formula, system, method, remark, result
bare Cu(110), "reaction Ru(tmm)(CO)3 → C7H5O3Ru* + H* (by C-H scission; Ru(tmm)(CO)3 = tricarbonyl(trimethylenemethane)ruthenium), 1.08 nm² cell, gas at 10 Pa", transition-state theory on rev-vdW-DF2//r2SCAN+rVV10, this method missed its lab check on sticking probabilities; a higher saddle may lie on the way; the adsorbed molecule has a nearly broken bond; with estimated vibrations, "kB T² d ln k/dT for the reaction from the adsorbed state at 250 °C 1.04 eV; lg(k/s⁻¹) for the reaction starting from the adsorbed state, 250 °C 3.6"
clean Mo(110) surface, "reaction C4H9S* + H2 → BuSH + H* at a full inhibitor layer of butanethiol (bound by BuSH → C4H9S* + ½ H2; 5.9 per nm²), cell footprint 1.54 nm²", rev-vdW-DF2//r2SCAN+rVV10, r2SCAN+rVV10 missed its lab check on layers' densities and losses; a higher saddle may lie on the way, ΔETS (vs. separated reactants) 0.71 eV
clean Ru(10-10) surface, "reaction [C6H5N]H* + MoO2Cl2 → [C6H5N]MoOCl2(OH)* at a full inhibitor layer of aniline (bound by aniline → C6H6N* + ½ H2; 3.3 per nm²), cell footprint 0.92 nm²", optB88-vdW//r2SCAN+rVV10, not checked against measurements; its electronic state is in doubt; r2SCAN+rVV10's magnetism here may be an artefact, E(adsorbed products) − E(separated reactants) -0.95 eV
a-Al2O3 slab with 7.2 surface OH per nm², "reaction O-H* + MoO2Cl2 → O-MoO2Cl* + HCl at a full inhibitor layer of trimethoxy(phenyl)silane (bound by SiPh(OMe)3 + H* → SiC8H11O2* + CH4O; 1.8 per nm²), less one molecule per cell,, cell footprint 1.11 nm²", HSE06-D3(BJ)//r2SCAN+rVV10, not checked against measurements; one patch of a glass that a learned potential made; the slab has a lower form, "E(adsorbed products) − E(separated reactants) -1.31 eV; reaction energy including product desorption, relative to the separated reactants -0.99 eV"
bare W(110), "reaction Hf(NMe2)4 → C8H23HfN4* + H* (by C-H scission; Hf(NMe2)4 = tetrakis(dimethylamido)hafnium) at a full inhibitor layer of (dimethylamino)dimethyl(octyl)silane (bound by SiMe2(nOct)(NMe2) → SiC11H26N* + CH3*; 1.3 per nm²), 1.48 nm² cell", r2SCAN+rVV10, not checked against measurements, "ΔETS (vs. separated reactants) 0.25 eV; activation barrier from the adsorbed state 1.00 eV; shift of the transition-state energy by the inhibitor, inhibited less uninhibited surface, each at its best site 3.86 eV; E(adsorbed products) − E(separated reactants) -0.63 eV"
bare TiN(100) slab, "reaction C2H5S* → C2H4 + S* + H* at a full inhibitor layer of ethanethiol (bound by EtSH → C2H5S* + ½ H2; 5.0 per nm²), cell footprint 1.78 nm²", transition-state theory on r2SCAN+rVV10, this method missed its lab check on layers' densities and losses; with estimated vibrations, log10 of the forward Arrhenius prefactor in s⁻¹ at 250 °C 13.2; log10[k₊ (s⁻¹)] for the forward reaction at 250 °C -7.8
amorphous HfO2 with 6.7 OH per nm², "reaction O-[C4H12NSi]* + MoO2Cl2 → O-MoO2Cl* + [C4H12NSi]Cl at a full inhibitor layer of bis(dimethylamino)dimethylsilane (bound by SiMe2(NMe2)2 + H* → SiC4H12N* + C2H7N; 1.7 per nm²), less one molecule per cell,, 1.19 nm² cell, gas at 10 Pa", transition-state theory on rev-vdW-DF2//r2SCAN+rVV10, not checked against measurements; one patch of a glass that a learned potential made; with estimated vibrations, "log₁₀ of the net reaction rate per surface site (s⁻¹) at 250 °C, side reactions ignored -6.8; log₁₀ of the net reaction rate per surface site (s⁻¹) at 400 °C, side reactions ignored -5.4; log₁₀ of the net reaction rate per surface site (s⁻¹) at 550 °C, side reactions ignored -4.6"
amorphous Si3N4 with 4.3 NH2 and 4.3 NH per nm², "bis(ethylcyclopentadienyl)ruthenium adsorbed on a full inhibitor layer of octylphosphonic acid (bound by OctPO3H2 + NH2* → PC8H18O3* + NH3; 4.3 per nm²), 1.16 nm² cell", ωB97M-V//r2SCAN+rVV10, not checked against measurements; one patch of a glass that a learned potential made; the slab has a lower form, energy change on adsorption of the intact molecule (negative if bound) -0.73 eV
wurtzite CoO(0001) with 5.7 bridging OH per nm² (a model of cobalt's native oxide), "reaction C2H5O* → C2H4O + H* at a full inhibitor layer of ethanol (bound by EtOH + OH* → C2H5O* + H2O; 5.7 per nm²), 1.40 nm² cell", transition-state theory on r2SCAN+rVV10, this method missed its lab check on layers' densities and losses; with estimated vibrations, "Arrhenius activation energy for desorption of the gaseous product at 250 °C 0.86 eV; base-10 logarithm of the Arrhenius A factor for release of the gaseous product from the surface, in s⁻¹, at 250 °C 16.9; decadic logarithm of the rate constant for release of the gaseous product from the surface in s⁻¹ at 250 °C 8.6"
amorphous SiO2 with 4.1 OH per nm², "reaction O-H* + Ni(dmap)2 → O-Ni(dmap)* + Hdmap (Ni(dmap)2 = bis(1-dimethylamino-2-propoxo)nickel), 1.45 nm² cell", rev-vdW-DF2//r2SCAN+rVV10, not checked against measurements; one patch of a glass that a learned potential made; the slab has a lower form, "E(adsorbed products) − E(separated reactants) -1.03 eV; reaction energy including product desorption, relative to the separated reactants 0.06 eV; by-product desorption energy 1.09 eV"
amorphous WO3 with 4.1 OH/nm² (model of the native oxide on W), "reaction O-H* + MoCl5 → O-MoCl4* + HCl at a full inhibitor layer of ethanol (bound by EtOH + OH* → C2H5O* + H2O; 3.4 per nm²), 1.46 nm² slab cell, gas phase at 10 Pa", transition-state theory on optB88-vdW//r2SCAN+rVV10, "not checked against measurements; a surface atom is drawn up, over an unknown barrier; from a constrained structure, not a true saddle; one patch of a glass that a learned potential made; the products lie above the transition state; with estimated vibrations", "kB T² d ln k/dT for the reaction from the adsorbed state at 400 °C 0.44 eV; lg(k/s⁻¹) for the reaction starting from the adsorbed state, 400 °C 9.9; log10 of the reactive uptake coefficient at 400 °C -0.4"
"hydroxylated monoclinic ZrO2(-111), with 4.5 bridging OH per nm²", "reaction O-H* + MoO2Cl2 → O-MoO2Cl* + HCl at a full inhibitor layer of butanethiol (bound by BuSH + OH* → C4H9S* + H2O; 3.0 per nm²), 1.33 nm² cell, gas at 10 Pa", transition-state theory on HSE06-D3(BJ)//r2SCAN+rVV10, "not checked against measurements; from a constrained structure, not a true saddle; the products lie above the transition state; with estimated vibrations", "kB T² d ln k/dT for the reaction from the adsorbed state at 400 °C 1.09 eV; lg(k/s⁻¹) for the reaction starting from the adsorbed state, 400 °C 5.1"
a-InGaZnO4 slab with 6.9 surface OH per nm², "reaction O-H* + HfCp(NMe2)3 → O-Hf(NMe2)3* + CpH (HfCp(NMe2)3 = (cyclopentadienyl)tris(dimethylamido)hafnium), 1.16 nm² slab cell, gas phase at 10 Pa", transition-state theory on r2SCAN+rVV10, this method missed its lab check on sticking probabilities; a higher saddle may lie on the way; crowded by its periodic images; one patch of a glass that a learned potential made; the slab has a lower form, "log₁₀ of the net reaction rate per surface site (s⁻¹) at 150 °C, side reactions ignored 3.9; log₁₀ of the net reaction rate per surface site (s⁻¹) at 250 °C, side reactions ignored 4.1; log₁₀ of the net reaction rate per surface site (s⁻¹) at 350 °C, side reactions ignored 4.0; log₁₀ of the net reaction rate per surface site (s⁻¹) at 450 °C, side reactions ignored 4.0"
"amorphous TiO2 with 4.1 OH per nm², carrying the product of O-H* + MoCp2H2 → O-MoH(C5H5)2* + H2", "H2 adsorbed, 1.46 nm² cell", transition-state theory on rev-vdW-DF2//r2SCAN+rVV10, not checked against measurements; one patch of a glass that a learned potential made, "Arrhenius activation energy Ea,des for desorption of the intact molecule, T = 250 °C 0.01 eV; log10 of the molecular desorption rate constant in s⁻¹ at 150 °C 12.3; log10 of the molecular desorption rate constant in s⁻¹ at 250 °C 12.3; log10 of the molecular desorption rate constant in s⁻¹ at 350 °C 12.3; log10 of the molecular desorption rate constant in s⁻¹ at 450 °C 12.3"
OH-terminated hexagonal La2O3(0001) at a coverage of 10.0 OH nm⁻², "MoCl5 adsorbed on a full inhibitor layer of aniline (bound by aniline + OH* → C6H6N* + H2O; 3.3 per nm²), less one molecule per cell,, cell footprint 1.20 nm²", transition-state theory on HSE06-D3(BJ)//r2SCAN+rVV10, "not checked against measurements; the adsorbed precursor is ionized, so this holds only at about one per cell; the slab has a lower form; the surface has many forms, and lower ones may exist; with estimated vibrations", "Arrhenius activation energy Ea,des for desorption of the intact molecule, T = 400 °C 1.70 eV; log10 of the molecular desorption rate constant in s⁻¹ at 250 °C 0.2; log10 of the molecular desorption rate constant in s⁻¹ at 400 °C 3.8; log10 of the molecular desorption rate constant in s⁻¹ at 550 °C 6.1"
(2×1)-reconstructed Si0.5Ge0.5(100) with each dimer atom capped by one H, "GeCl4 adsorbed, 1.22 nm² slab cell, gas phase at 10 Pa", transition-state theory on rev-vdW-DF2//r2SCAN+rVV10, not checked against measurements; one random arrangement of the alloy, "base-10 logarithm of the equilibrium fractional coverage of the intact adsorbate at 250 °C, without reactions -9.6"